[r²SCAN] wurtzite Al0.67Sc0.33N with 2.08% Lu on the cation sublattice, cell relaxed to zero stress, single Al31Sc16LuN48 SQS, all units switched together via the layered hexagonal phase (remark: the same calculation in r2SCAN+rVV10 missed its lab check; real films switch at far lower fields): intrinsic coercive field from max. dE/dP along the path, forward switching = 13.2 MV/cm, intrinsic switching field from the maximum slope of the energy path, backward = 13.4 MV/cm
[r²SCAN+rVV10] one W atom on free-standing monolayer 1H-WS2 with a vacancy of one W and all its six S neighbours, where it lands (remark: this method missed its lab check): perpendicular distance from the mid-plane of the sheet = 0.38 angstrom
[rev-vdW-DF2] reaction AlCpCl* → AlCl* + (Cp)* on Al-terminated Al3Ti(110): Al-C separation at the saddle point for the dissociating bond = 2.69 angstrom, rigid-slab imaginary frequency at the first-order saddle point, given as a positive number = 20 cm⁻¹, net Bader charge of the adsorbate at the transition state = -0.85 e, zero-point energy correction to the forward activation energy = -0.03 eV
[vdW-DF2] BuOH adsorbed on W(110), with half a layer of O in threefold hollows (2×1), coverage 0.88 × 10¹⁴ cm⁻², molecular state: shortest bond from adsorbate O to surface W = 2.36 angstrom
[r²SCAN] Si dangling bond with back-bonds to two Si and one Ge near the interface between SiO2 and Si0.75Ge0.25(110) pseudomorphic to Si, 0.8 Å into the Si0.75Ge0.25 from interface 2, total charge 0, reaction: Si• + H2 → Si-H + H (remark: one path at one site in one model; the released atom ends up bonded, not free; only H's modes are counted; the same calculation in HSE06 missed its lab check): forward-barrier shift from zero-point motion with hydrogen = -0.099 eV, ZPE correction to Ea,fwd with D in place of H = -0.070 eV, ΔZPE of the reverse barrier with hydrogen = -0.144 eV, zero-point vibrational energy correction to the reverse activation barrier, deuterium isotope = -0.102 eV, ΔZPE of reaction for H = 0.045 eV, zero-point energy correction to the reaction energy, with deuterium = 0.032 eV
[DD-PBE0] O vacancy in low-density a-InGaZnO4 (density 5.24 g/cm³) (remark: a learned potential made the glass; not checked against measurements): standard deviation over sites of the lowest single-hop vacancy migration barrier, charge +2 = 0.30 eV
[r²SCAN+rVV10] AlN(10-10), with one F on each top Al and one H on each top N, band of the N-H stretch of weakly hydrogen-bonded NH bonded to three Al (6 modes per cell), 0.9 nm² cell: intensity-weighted centroid of the harmonic frequencies = 3361 cm⁻¹, harmonic wavenumber after deuteration (H → D) = 2454 cm⁻¹
[rev-vdW-DF2] HCN adsorbate on the aluminum-terminated (001) face of θ-CuAl2 (remark: the surface itself rearranges): shortest C–Al bond length between adsorbate and surface = 2.01 angstrom, shortest N–Al bond length between adsorbate and surface = 1.84 angstrom, C–H bond length in the adsorbate = 1.10 angstrom, C–N bond length in the adsorbate = 1.46 angstrom
[r²SCAN] polar o-Hf0.5Zr0.5O2 with 3.12% of the cations replaced by Mg and 1.56% of the O sites left vacant as compensation, Zr16Hf15MgO63 SQS supercell, one configuration, matched to the polar phase's (111) plane at 0% biaxial strain, own lowest-energy orientation (remark: not checked against measurements): relative energy with respect to the ferroelectric Pca2_1 film = 0.0 meV per formula unit
[LAK on r²SCAN geometries] amorphous oxide with a metal composition of In:Ga:Zn = 2:1:2, O atom (bonded to 1 In, 1 Ga and 1 Zn; 2.80 Å from the defect) at interstitial H (charge -1; as a hydroxyl; nearest metals Zn at 2.5 Å, In at 2.7 Å, Ga at 2.7 Å, Ga at 2.9 Å and Ga at 3.0 Å) (remark: such values missed their lab check; a learned potential made the glass; it may ionize in a larger cell; metals trap two of the electrons, and in HSE06 such forms are almost never as stable as charge +1; includes a lasting rearrangement of the glass): electric quadrupole coupling constant C_Q of the O-17 nucleus = 3.59 MHz
[ωB97M-V//ωB97X-D3(BJ)] gas-phase dissociative electron attachment e⁻ + CoCl2(tmeda) → CoCl(tmeda) + Cl⁻, tmeda: tetramethylethylenediamine (remark: not checked against measurements): thermodynamic threshold energy at 0 K = 0.71 eV
[harmonic transition-state theory on optB88-vdW//rev-vdW-DF2] dissociation of adsorbed AlH2 into AlH* and H* on Al-terminated Al3Ta(110) (remark: the same calculation in rev-vdW-DF2 missed its lab check on barriers; the saddle has no imaginary mode on a rigid slab): log10 of the forward rate constant in s⁻¹ at 200 °C = 6.7, log10 of the forward rate constant in s⁻¹ at 300 °C = 7.9, log10 of the forward rate constant in s⁻¹ at 400 °C = 8.7